First-principles data

## Hf2ON2 (Immm)
derived from evGW0 from r²SCAN and from G₀W₀@r²SCAN results
widening by evGW0 of the gap by G0W0: 0.09 eV